Simulation summary

Task: estimate the DFT (r2SCAN) result for a native Zn interstitial (Zn_i) in Sn2Zn3K2Sb6 [I-43m] (remark: in a cell of 26 atoms).
Answer: relaxation volume of one Zn interstitial 44.1 Å^3